Simulation summary

Compound, Space group, System, Theory, Result
B2CNi2Y(100) surface, I4/mmm, 3.5 Å thick film, DFT (r2SCAN), DOS near EF (about ±0.2 eV) 0.512 states/eV per atom
AlBNP, Pmc2_1, -, PBE+D3(BJ), theoretical energy gap 0.73 eV
ordered In0.5Ga0.5Se0.5Te0.5, P3m1, "As_Te defect (site 2 of 4), 25% As substitution", PBE+D3(BJ), cell parameter a 4.029 angstrom; lattice constant c 32.70 angstrom; mean distance between the dopant and its 3 nearest neighbours 2.455 angstrom; relative change in mean atomic volume -3.367 %
NbS2, P63/mmc, "sheet, 2 layers", WC, DOS near EF (about ±0.2 eV) 0.824 states/eV per atom
Os3Sn15O14, Cm, "F substituting for O (site 3 of 10), 1 in 14", DFT (r2SCAN), cell parameter a 12.49 angstrom; b 7.182 angstrom; lattice constant c 12.99 angstrom; mean distance between the dopant and its 3 nearest neighbours 2.260 angstrom; relative change in mean atomic volume 0.967 %
SnGe4Se2Te3, Cm, -, DFT (PBEsol), shortest nearest-neighbor distance 2.623 angstrom
ordered Mg0.5Cd0.5Cl2, C2/m, "free-standing 2D crystal, 2L", PBE+D3(BJ), cleaving energy 0.20 J m-2
PdSn4, Ccce, -, BLYP, DOS near EF (about ±0.4 eV) 0.480 states/eV per atom